Computed values

SevenNet-0 (machine-learned potential) predicts that monoclinic GePt2Si (P21/m, no. 11) ((010) in-plane biaxial strain of -1.5%) has a volume of 16.2 A^3/atom. PBE predicts that LiCd2 (P6/mmm) has a DOS within ~0.2 eV of EF of 0.306 states/eV per atom and a mean magnitude of the group velocity on the Fermi surface of 10.14 10⁵ m/s. PBE+D3(BJ) predicts that rhombohedral Ga2SeTe (R3m, no. 160) (uniaxial [1-100] strain of +2.25%) (remark: without LO-TO splitting) has a top zone-centre optical mode of 283 cm-1. PET-OMat-S (machine-learned potential) gives monoclinic FeGePtSi (P21, no. 4) a volume of 14.0 A^3/atom.